Computed values

compound	space group	theory	result
LaFrO2	R3m	hybrid DFT (HSE06)	magnetization M 0.00 μ_B/atom
GaAuNa	Imm2	DFT (r2SCAN)	vF 7.23 10⁵ m/s
Ta2Hg2O7	C2/c	DFT (r2SCAN)	mass per unit volume 10.12 g/cm³; energy above the convex hull of competing phases 27 meV atom⁻¹; cohesive energy per atom 5.46 eV per atom
Ga3Si2P3	R3m	DFT (r2SCAN)	formation energy -0.38 eV per atom